WC run on ordered Cs0.5Rb0.5MnBr3 [#187] (remark: not the ground state) finished: theoretical electronic band gap = 0.96 eV
LDA run on Y2TiInN [#123], substitutional vanadium on the Ti site, 25% V doping finished: density of states within about 0.4 eV of the Fermi energy = 0.755 states/eV per atom, degree of spin polarisation around E_F = -0.30 %, net spin magnetisation per cell = 4.26 μB, largest on-site spin moment = 1.547 μB
r²SCAN run on ScPd5Te [P4/mmm] finished: density of states within about 0.4 eV of the Fermi energy = 0.356 states/eV per atom
rVV10 run on D022 NbPd3 [#139], substitutional Hf on the Pd site (site 1 of 2), 1 in every 27 substituted (remark: doubtful: it includes the strain energy of another functional's geometry) finished: substitutional energy = 0.25 eV
PET-OMAD-S (machine-learned potential) run on CaNb11Au4 [#71], dopants close together finished: energy of the pair relative to the two isolated defects = -0.516 eV
r²SCAN run on permingeatite (Cu3SbSe4), substitutional Ta on the Cu site (site 2 of 2), 1 in every 12 substituted finished: lattice parameter a = 5.708 Å, c-axis lattice parameter = 11.52 Å, mean distance between the dopant and its 4 nearest neighbours = 2.422 Å, lattice volume change on a per-atom basis = 3.565 %
r²SCAN run on Sc4Ti2Zn7 [#160] (remark: doubtful) finished: enthalpy of formation = -0.25 eV/atom
r²SCAN run on AgMnO4 [P21/c], (010) surface, 8.3 Å film finished: surface energy γ = 0.27 J/m^2
r²SCAN run on Ag2GeSeTe2 [#8] finished: lattice parameter a = 7.535 Å, lattice parameter b = 13.26 Å, c-axis lattice parameter = 7.066 Å
r²SCAN run on CoPd2Al3 [#123], substitutional Fe on the Co site, 1 in every 4 substituted (remark: doubtful) finished: lattice parameter a = 2.927 Å, c-axis lattice parameter = 9.342 Å, mean distance between the dopant and its 8 nearest neighbours = 2.490 Å, lattice volume change on a per-atom basis = 0.294 %
HSE run on ZnIn2Se2S2 [#35] finished: electron effective mass = 0.18 m_0
B1WC run on CsCl2 [#139], neutral Cl vacancy defect (6-fold site), supercell of 30 atoms finished: theoretical largest gap near E_F = 2.087 eV, theoretical HOMO-LUMO gap = 2.087 eV, net spin magnetisation per cell = 1 μB, largest on-site spin moment = 0.472 μB